First-principles data

Zn<sub>2</sub>Pt<sub>3</sub>O<sub>8</sub>(110) (P4<sub>3</sub>32)
functional: r2SCAN
surface formation energy: 1.0 J/m²

YNb2C3 (P-3m1)
functional: r2SCAN
mean surface energy of the equilibrium morphology: 1.28 J/m²
surface area fraction of the dominant form on the equilibrium crystal shape: 100 %
equilibrium crystal shape (ECS) flatness: 1
degree of elongation of the equilibrium particle shape: 1.02
sphericity of the Wulff shape: 0.81
5 nm particle formation energy: -0.444 eV/atom